Computed values

## Cu16Hg7RhSi8Te24S8 (Cm)
r2SCAN+rVV10 results
shear modulus: 24 GPa
Young's modulus: 64 GPa

## Ba3Te4O11 (P-1)
r2SCAN+rVV10 results
shear modulus: 19 GPa
Young's modulus: 50 GPa

## Ni6AlSi (P4/mmm)
r2SCAN meta-GGA results
shear modulus: 112 GPa
Young's modulus: 288 GPa

## ScCo4Zn8 (I4/mmm)
r2SCAN meta-GGA results
shear modulus: 40 GPa
Young's modulus: 108 GPa

## Y2AuSn (Amm2)
r2SCAN meta-GGA results
shear modulus: 42 GPa
Young's modulus: 108 GPa

## Y2Pt2O7 (Fd-3m)
r2SCAN+rVV10 results
shear modulus: 103 GPa
Young's modulus: 267 GPa

## Ti2CP (P6_3/mmc)
r2SCAN meta-GGA results
shear modulus: 124 GPa
Young's modulus: 307 GPa

## MgRuGa (Cmcm)
r2SCAN meta-GGA results
shear modulus: 57 GPa
Young's modulus: 136 GPa

## Zr4NiIr (I422)
r2SCAN meta-GGA results
shear modulus: 25 GPa
Young's modulus: 71 GPa

## Al2SnO5 (Cmcm)
r2SCAN meta-GGA results
shear modulus: 86 GPa
Young's modulus: 224 GPa

## Hf2AlN MAX phase (P63/mmc)
DFT-LDA results
shear modulus: 120 GPa
Young's modulus: 292 GPa

## TiNbAs (Pnma)
r2SCAN meta-GGA results
shear modulus: 98 GPa
Young's modulus: 248 GPa

## Ti3W13 (Amm2)
r2SCAN meta-GGA results
shear modulus: 120 GPa
Young's modulus: 313 GPa

## Ti2SiC MAX phase
r2SCAN+rVV10 results
shear modulus: 132 GPa
Young's modulus: 317 GPa

## Ra5V3O12F (P6_3/m)
r2SCAN+rVV10 results
shear modulus: 25 GPa
Young's modulus: 67 GPa

## LiNi3AlO5 (C2/m)
r2SCAN+U results
shear modulus: 115 GPa
Young's modulus: 288 GPa